Task: estimate the RPBE//r2SCAN+rVV10 result for the reaction Al* + TMEDA(g) → Al(TMEDA)* (TMEDA = tetramethylethylenediamine) at a top Al atom (originally bonded to 5 F) on α-AlF3(01-12) at its fivefold site (1.92 nm² cell) (remark: not checked against measurements).
Answer: ΔE_rxn for the ligand-uptake step -0.22 eV

Q: What does RPBE//r2SCAN+rVV10 give for the reaction HfI* + F* + HI(g) → HfI2* + HF(g) at a top Hf atom (originally bonded to 6 F) on amorphous HfF4 (1.39 nm² cell) (remark: not checked against measurements; one site of one small amorphous model)?
A: The ΔE_rxn for the ligand-uptake step is 0.77 eV.